Simulation summary

Formula, Space group, Theory, V/N [Å³/atom]
PtGeO₂, P4/nmm, r²SCAN+rVV10, 12.4